First-principles data

Within r2SCAN with HSE06's shift, amorphous Ti59Zr22Hf19 oxide (remark: a learned potential made the glass) is found to have a computed Tauc gap of 4.20 eV and a refractive index at 633 nm of 2.308.

Within r2SCAN with HSE06's shift, amorphous Al58Si42 oxynitride with 35% N (remark: a learned potential made the glass) is found to have a computed Tauc gap of 5.12 eV and a refractive index at 633 nm of 1.778.

Within r2SCAN with HSE06's shift, (GeO2)0.141(Nb2O5)0.054(Al2O3)0.027(TeO2)0.778 glass (remark: a learned potential made the glass) is found to have a computed Tauc gap of 3.77 eV and a refractive index at 633 nm of 2.117.

(SiO2)0.6(GeO2)0.34(BaO)0.06 glass was studied in r2SCAN with HSE06's shift (remark: a learned potential made the glass), where its computed Tauc gap equals 5.82 eV and its refractive index at 633 nm equals 1.545.